Computed values

crystal; case; method; remark; result
an isolated pair of neutral Si and Ga atoms; lowest electronic state found, classical scattering by the repulsive part of the potential, by centre-of-mass energy; scalar-relativistic CCSD(T); not checked against measurements; momentum-transfer cross section (at 100 eV) 3.07 Å²
an isolated pair of neutral H and Cd atoms; lowest electronic state found, classical scattering by the repulsive part of the potential, by centre-of-mass energy; scalar-relativistic CCSD(T); not checked against measurements; "momentum-transfer cross section (at 100 eV) 1.07 Å²; momentum-transfer cross section (at 300 eV) 0.523 Å²; momentum-transfer cross section (at 1000 eV) 0.192 Å²; momentum-transfer cross section (at 3000 eV) 0.0614 Å²"
single gas-phase pair of neutral Pd and Ag atoms; vs. Ecm, classical scattering on the repulsive part of V(r), lowest state found; scalar-relativistic PBE0; not checked against measurements; "momentum-transfer cross section (at 100 eV) 5.10 Å²; momentum-transfer cross section (at 300 eV) 3.27 Å²; momentum-transfer cross section (at 1000 eV) 1.85 Å²; momentum-transfer cross section (at 3000 eV) 1.03 Å²"
single gas-phase pair of neutral Al and Sb atoms; vs. Ecm, classical scattering on the repulsive part of V(r), lowest state found; scalar-relativistic PBE0; "not checked against measurements; the basis may hold a barely bound electron too tightly"; momentum-transfer cross section (at 3000 eV) 0.565 Å²
single gas-phase pair of neutral N and W atoms; vs. Ecm, classical scattering on the repulsive part of V(r), lowest state found; scalar-relativistic CCSD(T); "not checked against measurements; less sure, as one determinant describes the pair poorly"; "momentum-transfer cross section (at 300 eV) 1.66 Å²; momentum-transfer cross section (at 1000 eV) 0.855 Å²; momentum-transfer cross section (at 3000 eV) 0.409 Å²"
single gas-phase pair of neutral Mg and Sr atoms; vs. Ecm, classical scattering on the repulsive part of V(r), lowest state found; scalar-relativistic ωB97M-V; not checked against measurements; "momentum-transfer cross section (at 100 eV) 3.83 Å²; momentum-transfer cross section (at 300 eV) 2.03 Å²; momentum-transfer cross section (at 1000 eV) 0.984 Å²; momentum-transfer cross section (at 3000 eV) 0.449 Å²"
single gas-phase pair of neutral Ru and Cs atoms; vs. Ecm, classical scattering on the repulsive part of V(r), lowest state found; scalar-relativistic ωB97M-V; not checked against measurements; "momentum-transfer cross section (at 100 eV) 5.39 Å²; momentum-transfer cross section (at 300 eV) 3.54 Å²; momentum-transfer cross section (at 1000 eV) 1.99 Å²; momentum-transfer cross section (at 3000 eV) 1.08 Å²"
single gas-phase pair of neutral Rb and Sn atoms; vs. Ecm, classical scattering on the repulsive part of V(r), lowest state found; scalar-relativistic PBE0; not checked against measurements; "momentum-transfer cross section (at 100 eV) 5.36 Å²; momentum-transfer cross section (at 300 eV) 3.27 Å²; momentum-transfer cross section (at 1000 eV) 1.81 Å²; momentum-transfer cross section (at 3000 eV) 0.949 Å²"
an isolated pair of neutral Ba and Lu atoms; lowest electronic state found, classical scattering by the repulsive part of the potential, by centre-of-mass energy; scalar-relativistic PBE0; not checked against measurements; "momentum-transfer cross section (at 100 eV) 5.84 Å²; momentum-transfer cross section (at 300 eV) 3.70 Å²; momentum-transfer cross section (at 1000 eV) 2.10 Å²; momentum-transfer cross section (at 3000 eV) 1.18 Å²"
single gas-phase pair of neutral Ca and Pd atoms; vs. Ecm, classical scattering on the repulsive part of V(r), lowest state found; scalar-relativistic LDA; not checked against measurements; "momentum-transfer cross section (at 100 eV) 3.81 Å²; momentum-transfer cross section (at 300 eV) 2.41 Å²; momentum-transfer cross section (at 1000 eV) 1.34 Å²; momentum-transfer cross section (at 3000 eV) 0.671 Å²"
single gas-phase pair of neutral Cr and Tl atoms; vs. Ecm, classical scattering on the repulsive part of V(r), lowest state found; scalar-relativistic CCSD(T); "not checked against measurements; less sure, as one determinant describes the pair poorly"; momentum-transfer cross section (at 100 eV) 4.85 Å²
single gas-phase pair of neutral Cr and Re atoms; vs. Ecm, classical scattering on the repulsive part of V(r), lowest state found; scalar-relativistic PBE0; not checked against measurements; "momentum-transfer cross section (at 100 eV) 3.83 Å²; momentum-transfer cross section (at 300 eV) 2.57 Å²; momentum-transfer cross section (at 1000 eV) 1.52 Å²; momentum-transfer cross section (at 3000 eV) 0.835 Å²"
single gas-phase pair of neutral Si and Cl atoms; vs. Ecm, classical scattering on the repulsive part of V(r), lowest state found; scalar-relativistic MP2; not checked against measurements; "momentum-transfer cross section (at 100 eV) 3.16 Å²; momentum-transfer cross section (at 300 eV) 1.67 Å²; momentum-transfer cross section (at 1000 eV) 0.744 Å²; momentum-transfer cross section (at 3000 eV) 0.310 Å²"
single gas-phase pair of neutral Rh and Bi atoms; vs. Ecm, classical scattering on the repulsive part of V(r), lowest state found; scalar-relativistic CCSD(T); not checked against measurements; "momentum-transfer cross section (at 100 eV) 5.77 Å²; momentum-transfer cross section (at 300 eV) 3.81 Å²"
single gas-phase pair of neutral Be and Rh atoms; vs. Ecm, classical scattering on the repulsive part of V(r), lowest state found; scalar-relativistic CCSD(T); not checked against measurements; "momentum-transfer cross section (at 100 eV) 2.14 Å²; momentum-transfer cross section (at 300 eV) 1.19 Å²; momentum-transfer cross section (at 1000 eV) 0.537 Å²; momentum-transfer cross section (at 3000 eV) 0.226 Å²"
an isolated pair of neutral H and Fe atoms; lowest electronic state found, classical scattering by the repulsive part of the potential, by centre-of-mass energy; scalar-relativistic CCSD(T); "not checked against measurements; less sure, as one determinant describes the pair poorly"; "momentum-transfer cross section (at 100 eV) 0.745 Å²; momentum-transfer cross section (at 300 eV) 0.348 Å²; momentum-transfer cross section (at 1000 eV) 0.121 Å²; momentum-transfer cross section (at 3000 eV) 0.0347 Å²"
single gas-phase pair of neutral N and Ag atoms; vs. Ecm, classical scattering on the repulsive part of V(r), lowest state found; scalar-relativistic MP2; not checked against measurements; "momentum-transfer cross section (at 100 eV) 2.59 Å²; momentum-transfer cross section (at 300 eV) 1.55 Å²; momentum-transfer cross section (at 1000 eV) 0.785 Å²; momentum-transfer cross section (at 3000 eV) 0.351 Å²"
single gas-phase pair of neutral Ca and Re atoms; vs. Ecm, classical scattering on the repulsive part of V(r), lowest state found; scalar-relativistic PBE0; not checked against measurements; "momentum-transfer cross section (at 100 eV) 4.15 Å²; momentum-transfer cross section (at 300 eV) 2.64 Å²; momentum-transfer cross section (at 1000 eV) 1.47 Å²; momentum-transfer cross section (at 3000 eV) 0.771 Å²"
single gas-phase pair of neutral Ir and Hg atoms; vs. Ecm, classical scattering on the repulsive part of V(r), lowest state found; scalar-relativistic MP2; "not checked against measurements; less sure, as one determinant describes the pair poorly"; "momentum-transfer cross section (at 100 eV) 5.87 Å²; momentum-transfer cross section (at 300 eV) 3.90 Å²"
an isolated pair of neutral S and V atoms; lowest electronic state found, classical scattering by the repulsive part of the potential, by centre-of-mass energy; scalar-relativistic MP2; "not checked against measurements; less sure, as one determinant describes the pair poorly"; "momentum-transfer cross section (at 100 eV) 3.09 Å²; momentum-transfer cross section (at 300 eV) 1.87 Å²; momentum-transfer cross section (at 1000 eV) 0.891 Å²; momentum-transfer cross section (at 3000 eV) 0.398 Å²"
single gas-phase pair of neutral B and V atoms; vs. Ecm, classical scattering on the repulsive part of V(r), lowest state found; scalar-relativistic MP2; "not checked against measurements; less sure, as one determinant describes the pair poorly; far from CCSD(T), as second order isn't enough"; "momentum-transfer cross section (at 100 eV) 1.80 Å²; momentum-transfer cross section (at 300 eV) 1.01 Å²; momentum-transfer cross section (at 1000 eV) 0.422 Å²; momentum-transfer cross section (at 3000 eV) 0.166 Å²"
single gas-phase pair of neutral H and Ge atoms; vs. Ecm, classical scattering on the repulsive part of V(r), lowest state found; scalar-relativistic r²SCAN; not checked against measurements; "momentum-transfer cross section (at 100 eV) 0.844 Å²; momentum-transfer cross section (at 300 eV) 0.368 Å²; momentum-transfer cross section (at 1000 eV) 0.132 Å²; momentum-transfer cross section (at 3000 eV) 0.0414 Å²"
single gas-phase pair of neutral Ne and Cd atoms; vs. Ecm, classical scattering on the repulsive part of V(r), lowest state found; scalar-relativistic Hartree-Fock; not checked against measurements; "momentum-transfer cross section (at 100 eV) 3.46 Å²; momentum-transfer cross section (at 300 eV) 1.99 Å²; momentum-transfer cross section (at 1000 eV) 0.980 Å²; momentum-transfer cross section (at 3000 eV) 0.459 Å²"
an isolated pair of neutral Nb and Cd atoms; lowest electronic state found, classical scattering by the repulsive part of the potential, by centre-of-mass energy; scalar-relativistic LDA; not checked against measurements; "momentum-transfer cross section (at 100 eV) 5.01 Å²; momentum-transfer cross section (at 300 eV) 3.17 Å²; momentum-transfer cross section (at 1000 eV) 1.82 Å²; momentum-transfer cross section (at 3000 eV) 0.979 Å²"
single gas-phase pair of neutral Ne and V atoms; vs. Ecm, classical scattering on the repulsive part of V(r), lowest state found; scalar-relativistic LDA; not checked against measurements; "momentum-transfer cross section (at 100 eV) 2.52 Å²; momentum-transfer cross section (at 300 eV) 1.35 Å²; momentum-transfer cross section (at 1000 eV) 0.651 Å²; momentum-transfer cross section (at 3000 eV) 0.282 Å²"
single gas-phase pair of neutral Ga and W atoms; vs. Ecm, classical scattering on the repulsive part of V(r), lowest state found; scalar-relativistic r²SCAN; not checked against measurements; "momentum-transfer cross section (at 100 eV) 4.49 Å²; momentum-transfer cross section (at 300 eV) 2.87 Å²; momentum-transfer cross section (at 1000 eV) 1.64 Å²; momentum-transfer cross section (at 3000 eV) 0.924 Å²"
an isolated pair of neutral V and Os atoms; lowest electronic state found, classical scattering by the repulsive part of the potential, by centre-of-mass energy; scalar-relativistic CCSD(T); not checked against measurements; "momentum-transfer cross section (at 100 eV) 3.86 Å²; momentum-transfer cross section (at 300 eV) 2.59 Å²; momentum-transfer cross section (at 1000 eV) 1.52 Å²; momentum-transfer cross section (at 3000 eV) 0.829 Å²"
an isolated pair of neutral O and Ar atoms; lowest electronic state found, classical scattering by the repulsive part of the potential, by centre-of-mass energy; scalar-relativistic PBE0; not checked against measurements; "momentum-transfer cross section (at 100 eV) 2.04 Å²; momentum-transfer cross section (at 300 eV) 1.21 Å²; momentum-transfer cross section (at 1000 eV) 0.528 Å²; momentum-transfer cross section (at 3000 eV) 0.209 Å²"
an isolated pair of neutral K and I atoms; lowest electronic state found, classical scattering by the repulsive part of the potential, by centre-of-mass energy; scalar-relativistic ωB97M-V; not checked against measurements; "momentum-transfer cross section (at 100 eV) 5.13 Å²; momentum-transfer cross section (at 300 eV) 2.97 Å²; momentum-transfer cross section (at 1000 eV) 1.46 Å²; momentum-transfer cross section (at 3000 eV) 0.712 Å²"
an isolated pair of neutral B and Ca atoms; lowest electronic state found, classical scattering by the repulsive part of the potential, by centre-of-mass energy; scalar-relativistic ωB97M-V; not checked against measurements; "momentum-transfer cross section (at 100 eV) 2.00 Å²; momentum-transfer cross section (at 300 eV) 1.04 Å²; momentum-transfer cross section (at 1000 eV) 0.410 Å²; momentum-transfer cross section (at 3000 eV) 0.155 Å²"
isolated neutral Rb–Rb atom pair; vs. Ecm, classical scattering on the repulsive part of V(r), lowest state found; scalar-relativistic LDA; not checked against measurements; "momentum-transfer cross section (at 100 eV) 5.29 Å²; momentum-transfer cross section (at 300 eV) 3.06 Å²; momentum-transfer cross section (at 1000 eV) 1.55 Å²; momentum-transfer cross section (at 3000 eV) 0.811 Å²"
single gas-phase pair of neutral He and Cl atoms; vs. Ecm, classical scattering on the repulsive part of V(r), lowest state found; scalar-relativistic Hartree-Fock; not checked against measurements; "momentum-transfer cross section (at 100 eV) 1.13 Å²; momentum-transfer cross section (at 300 eV) 0.539 Å²; momentum-transfer cross section (at 1000 eV) 0.178 Å²; momentum-transfer cross section (at 3000 eV) 0.0514 Å²"